First-principles data

Calculations on ordered Ta0.75Nb0.25 [Fm-3m] with DFT-PBE yield a bulk modulus B_0 of 197 GPa. With MACE-MPA-0 (machine-learned potential), we obtain for Rh5Re3 [Pmm2] a bulk modulus B_0 of 318 GPa. With EAM (force field), we obtain for bcc Fe a bulk modulus B_0 of 177 GPa. Experiment gives it a bulk modulus of 169.8 GPa (293 K, soft). With PET-OMAD-S (machine-learned potential), we obtain for ordered Ta0.5Nb0.5P [P-6m2] a bulk modulus B_0 of 177 GPa. Calculations on AlCuSiSe4 [Ama2] with PET-OMAD-S (machine-learned potential) yield a bulk modulus B_0 of 40 GPa. Calculations on Ga2AlP3 [I-4m2] with DFT-PBEsol yield a bulk modulus B_0 of 86 GPa. Calculations on Ga4SbAs3 [P-43m] with DFT-PBE yield a bulk modulus B_0 of 57 GPa. With SevenNet-l3i5 (machine-learned potential), we obtain for FeCo2Ni [I4/mmm] a bulk modulus B_0 of 205 GPa. With MACE-MPA-0 (machine-learned potential), we obtain for Nb3TiO8 [C2/m] a bulk modulus B_0 of 213 GPa. Calculations on Al2PAs [Pmn21] with DFT-PBEsol yield a bulk modulus B_0 of 79 GPa. Calculations on Li3Cd [Fm-3m] with DFT (LDA) yield a bulk modulus B_0 of 28 GPa. With SevenNet-0 (machine-learned potential), we obtain for ordered LiCl0.5Br0.5 [R-3m] a bulk modulus B_0 of 28 GPa.